Simulation summary

Formula  Case  Functional  Lattice parameter a [Å]  b-axis length [Å]  Mean nearest-neighbor separation [Å]  out-of-plane distance between the outermost atoms [Å]  Shortest bond length from P to its first coordination sphere [Å]  d_max from P to its first coordination shell [Å]
TiPBr  atomically thin sheet, uniaxially strained in-plane by -3%, normal to a shortest lattice vector  PBEsol  3.511  4.670  2.421  5.492  2.335  2.449